{"formula": "P3_121 GeO2 (10-11) deposited on Fm-3m RbH (110)", "xc": "r2SCAN+rVV10 with HSE06 band edges", "VBO (GeO2 relative to RbH) [eV]": -2.52, "CBO (GeO2 relative to RbH) [eV]": -0.988}
{"formula": "film of Fm-3m Rb2Te (111) on Fd-3m CoCr2O4 (111)", "xc": "r2SCAN+rVV10", "interfacial work of separation [J/m^2]": 0.981, "minimum interfacial distance [Å]": 2.59, "interface dipole Δ [eV]": -3.03}
{"formula": "film of P6_3/mmc Tb (10-11) on Cmce Ga (001), lattice match 3", "xc": "r2SCAN+rVV10", "interfacial work of separation [J/m^2]": 2.73, "minimum interfacial distance [Å]": 2.81, "Φ(Tb) − Φ(Ga) [eV]": -1.06}
{"formula": "Sb (0001) on top of N-ended TaN (10−12) (tungsten carbide structure)", "xc": "r2SCAN+rVV10", "interfacial work of separation [J/m^2]": 0.560, "work of adhesion (capped at twice the metal surface energy) [J/m^2]": 0.559, "separation between the metal and substrate slabs [Å]": 2.03}
{"formula": "film of C2/m Ni3Sn4 (100) on Cmcm CaPtO3 (011)", "xc": "r2SCAN+rVV10", "minimum interfacial distance [Å]": 1.79, "interface dipole Δ [eV]": -1.28}
{"formula": "film of I4/mcm SrS2 (112) on C2/m Al2O3 (100)", "xc": "r2SCAN+rVV10", "interfacial work of separation [J/m^2]": 0.950, "minimum interfacial distance [Å]": 2.38, "interface dipole Δ [eV]": -0.494}
{"formula": "Cmce Bi2TeO6 (010) deposited on P-4m2 Si3Ge (110) [diamond structure (100)], lattice match 2", "xc": "r2SCAN+rVV10 with HSE06 band edges", "CBO (Bi2TeO6 relative to Si3Ge) [eV]": 0.230}
{"formula": "Zn in Al at 600 K", "xc": "r2SCAN", "GB segregation free energy [eV]": -0.160, "solute segregation energy at the strongest trapping site [eV]": -0.212, "misfit volume ΔV [Å^3]": -1.00}
{"formula": "I4/mmm MoSi2 (001)/I-42d AgGaS2 (110)", "xc": "r2SCAN+rVV10 with HSE06 band edges", "remark": "this method failed a lab check: a barrier's change between two metals on one substrate", "electron Schottky barrier [eV]": 0.692, "hole Schottky barrier [eV]": 1.58}
{"formula": "Fm-3m LiF (100) deposited on F-43m BAs (110)", "xc": "r2SCAN+rVV10 with HSE06 band edges", "VBO (LiF relative to BAs) [eV]": -4.17, "CBO (LiF relative to BAs) [eV]": 5.93}
{"formula": "P63mc GaN(11-20) on P-31m CaSb2O6(10-12)", "xc": "r2SCAN+rVV10 with HSE06 band edges", "VBO (GaN relative to CaSb2O6) [eV]": 2.82, "CBO (GaN relative to CaSb2O6) [eV]": 1.21}
{"formula": "Tl (0001) on top of W-ended WC (0001) (tungsten carbide structure)", "xc": "r2SCAN+rVV10", "interfacial work of separation [J/m^2]": 2.09, "work of adhesion (capped at twice the metal surface energy) [J/m^2]": 0.938, "contact angle θ [degrees]": 0, "separation between the metal and substrate slabs [Å]": 2.55}
{"formula": "NaNb0.5Sb0.5O3/KTa0.5Nb0.5O3 (substrate: SrTiO3(001))", "xc": "a dielectric-dependent hybrid + SOC", "VBO (NaNb0.5Sb0.5O3 relative to KTa0.5Nb0.5O3) [eV]": -0.375, "theoretical energy gap of NaNb0.5Sb0.5O3 [eV]": 4.69, "theoretical energy gap of KTa0.5Nb0.5O3 [eV]": 3.38}
{"formula": "La8Ge5S", "sg": "I-4", "xc": "r2SCAN", "theoretical energy gap [eV]": 0.0}
{"formula": "film of Pm-3m Ti3AlN (100) on Fm-3m Cu (111), lattice match 4", "xc": "r2SCAN+rVV10", "interfacial work of separation [J/m^2]": 3.22, "minimum interfacial distance [Å]": 2.38, "Φ(Ti3AlN) − Φ(Cu) [eV]": -0.707}
{"formula": "film of P-3m1 Pr2O2Se (0001) on Cmcm Ta3N5 (001)", "xc": "r2SCAN+rVV10", "interfacial work of separation [J/m^2]": 1.66, "minimum interfacial distance [Å]": 2.03, "interface dipole Δ [eV]": -0.202}
{"formula": "film of I4/mcm CuAl2 (211) on Pm-3m TbHg (100)", "xc": "r2SCAN+rVV10", "interfacial work of separation [J/m^2]": 2.80, "minimum interfacial distance [Å]": 2.78, "Φ(CuAl2) − Φ(TbHg) [eV]": 0.879}
{"formula": "film of Cm AlGa3N4 (010) [wurtzite (11-20)] on I4/mmm Bi2O2Se (112)", "xc": "r2SCAN+rVV10", "interfacial work of separation [J/m^2]": 0.852, "minimum interfacial distance [Å]": 1.76, "interface dipole Δ [eV]": 0.751}
{"formula": "BaCdO2", "sg": "Pnma", "xc": "HSE06 with spin-orbit coupling where it matters, averaged at 300 K, over all directions", "direction-averaged hole mass from HSE06 [m_e]": 1.55}
{"formula": "film of Fm-3m ScS (100) on Fm-3m SrO (100)", "xc": "r2SCAN+rVV10", "minimum interfacial distance [Å]": 2.35, "interface dipole Δ [eV]": 2.80}
{"formula": "R-3m AgInO2 (01-12) deposited on P-4m2 HgCdTe2 (001) [zincblende (100)]", "xc": "r2SCAN+rVV10 with HSE06 band edges", "VBO (AgInO2 relative to HgCdTe2) [eV]": -1.11, "CBO (AgInO2 relative to HgCdTe2) [eV]": 0.0742}
{"formula": "Pt/a-Al2O3 gate stack", "xc": "r2SCAN", "remark": "a learned potential made the glass; this method failed a lab check: effective work function on HfO₂", "Φm,eff [eV]": 5.49}
{"formula": "film of Fm-3m Al (110) on P6_3/mmc AgAlO2 (10-10)", "xc": "r2SCAN+rVV10", "minimum interfacial distance [Å]": 1.77, "interface dipole Δ [eV]": -0.540}
{"formula": "MoTe2 on MoS2", "xc": "r2SCAN+rVV10", "interlayer adhesion energy [meV/Å^2]": 17.5, "separation between the two sheets [Å]": 3.63, "interface dipole Δ [eV]": -0.109}